First-principles data

RuNiAl2 (P4/mmm); DFT-LDA; electronic DOS in a window of about ±0.2 eV centered on the Fermi energy: 0.354 states/eV per atom; average v_F: 5.316 10⁵ m/s
MoB (molybdenum boride) (#187); DFT (PBE); electronic DOS in a window of about ±0.2 eV centered on the Fermi energy: 0.929 states/eV per atom; average v_F: 4.008 10⁵ m/s